Calculated properties

Crystal, Theory, Remark, Result, measured
B4 zinc monoxide, DFT-r2SCAN, -, bulk modulus 150 GPa, "bulk modulus 143 GPa (hexagonal, 293 K, polycrystal average from single-crystal data)"
tetragonal YSi2 (001)/tetragonal LaCuOS (001), r2SCAN+rVV10 with HSE06 band edges, this method failed a lab check: a barrier's change between two metals on one substrate, electron barrier 2.17 eV; hole barrier 0.682 eV, -
Cmcm CrB(010) on Fm-3m NiO(100), r2SCAN+rVV10, -, shortest distance across 1.96 Å; interface dipole 1.25 eV, -
"film of hexagonal Hf (0001) on cubic BaS (100), fit 2", r2SCAN+rVV10, -, shortest distance across 2.63 Å; interface dipole 2.79 eV, -
"film of face-centered cubic Pb (111) on scheelite ZrGeO4 (112), fit 2", r2SCAN+rVV10, this method failed a lab check: work of separation, work of separation 1.09 J/m², -
film of InSe (0001) (P63/mmc) on cubic SrF2 (111), r2SCAN+rVV10, -, work of separation 0.307 J/m²; shortest distance across 3.42 Å; interface dipole -0.150 eV, -
"Cmcm CrB(010) on Fm-3m TiN(100), fit 2", r2SCAN+rVV10, -, work of separation 2.51 J/m²; shortest distance across 2.12 Å; contact potential 1.21 eV, -
tetragonal SrCu2O2 (100) on a rhombohedral ZnSnF6 (01-12) substrate, r2SCAN+rVV10 with HSE06 band edges, -, valence offset (film less substrate) 5.29 eV; conduction offset (film less substrate) 2.06 eV, -
cubic GeTe (111) on a trigonal SrZn2P2 (0001) substrate, r2SCAN+rVV10 with HSE06 band edges, -, valence offset (film less substrate) 0.122 eV; conduction offset (film less substrate) -1.04 eV, -
P63/mmc CrSb(10-10) on Pnma BaCu2Se2(100), r2SCAN+rVV10, this method failed a lab check: work of separation, work of separation 1.38 J/m², -
film of 3C-Ag (100) on orthorhombic PdSe2 (001), r2SCAN+rVV10, this method failed a lab check: work of separation, work of separation 0.996 J/m², -
monolayer WSe2 on V(100), r2SCAN+rVV10, the sheet didn't stay whole, unrelaxed work of separation 1.95 J/m²; spacing 2.33 Å; work function of the contact 3.89 eV; change of vacuum level on adding the sheet 0.324 eV, -
film of chalcopyrite AgAlTe2 (110) on tetragonal MgF2 (100), r2SCAN+rVV10, -, work of separation 0.451 J/m²; shortest distance across 1.84 Å; interface dipole 0.00319 eV, -
tetragonal MoO2 (100)/monoclinic Ga2O3 (100), r2SCAN+rVV10 with HSE06 band edges, this method failed a lab check: a barrier's change between two metals on one substrate, electron barrier 2.57 eV; hole barrier 1.60 eV, -
cubic ScSb (100)/cubic Y3Al5O12 (100), r2SCAN+rVV10 with HSE06 band edges, this method failed a lab check: a barrier's change between two metals on one substrate, electron barrier 1.89 eV; hole barrier 4.36 eV, -
P21/m Ta2Se3(10-1) on P42/mnm TaO2(100), r2SCAN+rVV10, -, work of separation 0.497 J/m²; shortest distance across 2.30 Å; contact potential -0.0307 eV, -